Computed values

Ti$_2$ZnGa intermetallic [P4/mmm], (001) biaxial strain, ε = +1.2% by DFT-r2SCAN -> relative change in the (001) interplanar spacing -1.617 %
niobium chromium selenide NbCrSe$_5$ [P2$_1$/m] by HSE12s -> computed band gap E$_g$ 0.00 eV
silver gallium sulfide AgGaS$_2$ [R$\bar{3}$m], sheared by +1.5% between the [11$\bar{2}$0] and [1$\bar{1}$00] axes by PBEsol+D3 -> computed direct gap E$_g$,dir 1.198 eV; vs experiment: unstrained AgGaS2 (I-42d): band gap 2.62 eV (298 K)
α-AgGaO$_2$, +2.25% (0001) biaxial strain, out-of-plane dimension fixed by DFT-HSE06 (remark: doubtful) -> directional harmonic mean hole mass ⟨1/m$_h$*⟩⁻¹ 1.045 m₀
AlIn$_5$P$_5$Sb [Pmm2], under uniaxial strain of +2% in the [100] direction by DFT-PBEsol -> mean atomic volume 26.0 Å³ per atom
barium lead iodide BaPbI [R$\bar{3}$m] by r2SCAN+D3(BJ) -> Hill shear modulus 8.30 GPa, Young's modulus (Voigt–Reuss–Hill average) 21.53 GPa, C$_{11}$ 36.03 GPa, C$_{12}$ 18.02 GPa, C$_{13}$ 11.55 GPa, C$_{33}$ 18.12 GPa
PdCu$_2$ intermetallic [C2/m], at 16 GPa by DFT-PBEsol -> mean atomic volume 11.6 Å³ per atom
CoCu$_2$ intermetallic [P$\bar{3}$m1], (0001) biaxial strain, ε = +1.5% by DFT-PBEsol -> net spin moment 0.50 μB/atom